crystal & symmetry & system & theory & remark & result & expt. \\
\hline
orthorhombic ordered Zr0.5Hf0.5O2 & Cmmm & - & DFT (PBEsol) & - & static dielectric constant 30 & Zr0.5Hf0.5O2 (alloy, Pca21): static permittivity = 36 (10 nm film, 1 kHz, zero bias, oxygen-rich (10 s ozone dose), ferroelectric, small-signal capacitance) \\
orthorhombic CoMnLi2O3 & P2_12_12_1 & - & PBE+U & - & formation energy -1.8 eV/atom & - \\
tetragonal WTaO4 & I-4m2 & - & DFT (PBEsol) & - & volume 11 Å³/atom & - \\
hexagonal Ga3CoTb8 & P6_3mc & - & DFT (PBE) & - & lattice constant a 10.07 Å; lattice constant c 6.961 Å & - \\
KH2PO3Te & Cm & +1.2% uniaxial strain along [010] & DFT (PBEsol) & doubtful & hole mass (harmonic mean over directions) 1.544 m_e & - \\
trigonal ZnCuS2 & P3m1 & biaxial ε_∥ = +2%, (0001) plane & DFT (PBEsol) & without LO-TO splitting & highest zone-center phonon 322 cm-1 & - \\
orthorhombic Al4CuRh & Cmmm & under 10 GPa pressure & vdW-DF-C09 & - & volume 15 Å³/atom & - \\
cubic ordered Mg0.5Zn0.5Sc2O4 & F-43m & in the unit cell of MgZnGa4O8 & DFT (PBEsol) & - & hole mass (harmonic mean over directions) 1.102 m_e & - \\